DFT results

| compound | space group | theory | phonon energy below which half of the resistivity at 77 K lies [meV] |
|---|---|---|---|
| rock-salt LaSe | Fm-3m | r2SCAN | 9.9 |
| Al2 Co2 Ge1 | No. 164 | r2SCAN | 20 |
| Cu1 Nb1 Si2 | No. 129 | r2SCAN | 19 |
| Pd3 S1 | No. 63 | r2SCAN | 9.1 |
| CaNi3AgB | P6/mmm | r2SCAN | 17 |
| Cs1 Ga7 | No. 166 | r2SCAN | 7.4 |
| O2 Pd1 Rh1 | No. 166 | r2SCAN | 12 |
| Cu2 Hf1 In1 | No. 225 | r2SCAN | 9.8 |
| D022 TaNi₃ | - | PBEsol + spin-orbit coupling | 18 |
| MoPt | Pmma | PBEsol + spin-orbit coupling | 18 |
| Zr3ZnO | Cmcm | r2SCAN | 15 |
| SrNb4O6 | P4/mmm | r2SCAN | 21 |